[DFT (r2SCAN)] hexagonal niobium disilicide(11-20) surface, film 8.7 angstroms in thickness: work function = 4.15 eV [measured: NbSi2 (P6222): work function = 4.19 eV (298 K)]
[hybrid DFT (HSE06)] PdNi2Si2 [P4/mbm, No. 127], neutral point defect V_Si, supercell size: 30 atoms: density of states within about 0.4 eV of the Fermi energy = 0.214 states/eV per atom
[DFT (LDA)] Mo5RuAgAl [Pmm2, No. 25] (remark: doubtful: the average over energy may be far from the value at the Fermi level itself, and can even change the other way): density of states within about 0.4 eV of the Fermi energy = 0.631 states/eV per atom
[DFT (r2SCAN)] MgZnS2 [P-4m2, No. 115], point defect In_Zn, site fraction 1/8: a-axis length = 3.944 Å, c = 5.577 Å, avg. dopant–NN distance (4 neighbors) = 2.659 Å, lattice volume change on a per-atom basis = 2.821 %
[DFT (r2SCAN)] Pt2BiSbAs2 [P21, No. 4]: formation energy from the elements = -0.46 eV atom⁻¹
[DFT (r2SCAN)] Al6As5Sb [Pmm2, No. 25], neutral point defect Sb_i, 48-atom supercell, elemental reference states: E_f = 4.29 eV
[DFT (r2SCAN)] Cd3Zn2S3Te2(010) surface [Cm, No. 8], film 6.3 angstroms in thickness: E_vac − E_VBM = 5.84 eV
[HLE17] BaMgPF [P4/nmm], (101) surface, 7.8 Å film: calculated band gap = 2.10 eV